Simulation summary

Si(100)-(2×1)-H with singly H-terminated dimer atoms, reaction Si-H* + HfCp(NMe2)3 → Si-Hf(C5H5)(NMe2)2* + HNMe2 (ligand exchange on a hydrogen-ended surface), slab model with a 1.18 nm² lateral cell; transition-state theory on r2SCAN+rVV10 (remark: not checked against measurements); lg(k/s⁻¹), adsorbed state → TS, at 100 °C 5.0; lg(k/s⁻¹), adsorbed state → TS, at 200 °C 6.6; lg(k/s⁻¹), adsorbed state → TS, at 300 °C 7.6; lg(k/s⁻¹), adsorbed state → TS, at 400 °C 8.3
α-cristobalite SiO2(101) with 4.9 Q3 silanols (single Si-OH) per nm², reaction O-H* + O-BCl2* → (O)2BCl* + HCl (later ligand exchange; following O-H* + BCl3 → O-BCl2* + HCl; the grafted B is bonded to one O of the surface), slab model with a 1.63 nm² lateral cell; transition-state theory on r2SCAN+rVV10 (remark: this method missed its lab check on barriers); log10 of the rate constant in s⁻¹ at 100 °C 1.0; log10 of the rate constant in s⁻¹ at 200 °C 3.0; log10 of the rate constant in s⁻¹ at 300 °C 4.3; log10 of the rate constant in s⁻¹ at 400 °C 5.2